Computed values

According to GGA-PBE, the (001) surface of alpha-NaVO3 (C2/c) (11.1 Å film) has an ionization potential of 6.61 eV.

At the BKS (force field) level, the (001) surface of stishovite (SiO2) (P42/mnm) (8.0 Å film) shows a surface energy of 4.22 J m-2. In experiments on SiO2 (phase not stated), the mean surface energy is 0.287 J/m².

According to GGA-PBE, As incorporated on the Ge sublattice (next to 3 Co and 6 Mo) in CoMoGe (P31m) (1/9 substitution) has an a-axis length of 6.068 Å, a lattice parameter c of 3.843 Å, an average nearest-neighbor distance at the 9-coordinate dopant site of 2.536 Å and a volumetric strain based on volume per atom of -0.121 %.

At the PBEsol+D3 level, Cu (copper) (Fm-3m) shows a density of states N(E) averaged over approximately E_F ± 0.2 eV of 0.291 states/eV per atom and a mean Fermi speed of 11.75 10⁵ m/s.

At the r2SCAN+rVV10 level, a nanosheet of HfWSe4 (Cm) (2 ML) shows a computed band gap E_g of 0.00 eV.

According to TPSS, ordered Mg0.1Zn0.1Cd0.8Se (Pm) has an electron band mass of 0.09 m_0.

According to WC, ordered PdSi0.5Ge0.5 (Pmc21) has an enthalpy of formation of -0.52 eV per atom.

According to GGA-PBEsol, WTi3C4 (R-3m) has a density of states N(E) averaged over approximately E_F ± 0.2 eV of 0.271 states/eV per atom.

According to GGA-PBEsol, Ba2F2ClI (P4mm) has a direction-averaged optical dielectric constant of 3.362, a long-wavelength index of refraction (isotropic average) of 1.834 and a refractive index difference n_e − n_o of -0.046.

According to GGA-PBEsol, a neutral C vacancy in Si5C (I-4m2) (supercell size: 54 atoms) has a density of states N(E) averaged over approximately E_F ± 0.4 eV of 0.157 states/eV per atom.

At the HSE06@PBE level, the (100) surface of rutile GeO2 (P42/mnm) (11.1 Å film) shows an ionization potential of 9.76 eV.

According to GGA-PBEsol, ordered Si0.5Ge0.5 (Cm) has an a-axis length of 20.41 Å, a b-axis length of 3.932 Å, a lattice parameter c of 5.554 Å and a β (conventional cell) of 105.7 °.